DFT results

Compound  Space group  Case  Functional  Remark  Result
C12H11Cl3CoN6  P-1  P = 1 GPa  r²SCAN+rVV10  -  largest local spin magnetic moment μ_spin 2.458 μ_B
Sr4N2FBr  R-3m  -  PET-MAD-S 1.6 (machine-learned potential)  -  lowest optical-branch frequency at the BZ center (negative for an imaginary mode) 40.12 1/cm
Pt6Ti2HfMg3  Cmmm  -  MACE-MPA-0 (machine-learned potential)  doubtful: it relaxed to a cell whose proportions differ from the given one's by over 8%  bulk modulus K 113 GPa
HgZn5Se6  P1  -  PET-OMAD-S (machine-learned potential)  -  E_f -0.46 eV/atom
CS2  Pa-3  -0.8% biaxial strain in the (001) plane  HSE06+D3  -  atomic volume 30.5 A^3/atom
NbGe  Immm  -  r²SCAN  -  distance from Ge to its farthest first-shell neighbor 2.716 Å
Co2V  Immm  -  PET-OMat-S (machine-learned potential)  -  lowest optical-branch frequency at the BZ center (negative for an imaginary mode) 145.8 1/cm
Fe2ReSi3  Cmmm  -  PBEsol  -  crystallographic density Dx 7.529 g/cm3; mean nearest-neighbor separation 2.393 Å; a-axis length 4.868 Å; lattice constant b 8.967 Å; lattice parameter c 3.862 Å; average nearest-neighbor distance at the 10-coordinate Re site 2.509 Å
RbHg2GaTe4  I222  on the lattice of RbHg2InTe4  GW (G0W0@PBEsol)  -  calculated band gap Eg 2.00 eV
Zn2PbMgSe2S2  Cm  constrained to the MgHgZn2Se2S2 lattice  HSE06  -  calculated band gap Eg 1.49 eV
In2CaSb  P4/mmm  -  AM05  -  density of electronic states g(E) within roughly 0.2 eV on either side of the Fermi level 0.423 states/eV per atom
Cd3MgS2Se2  R3m  -  rMGGAC  -  calculated minimum direct band gap 1.564 eV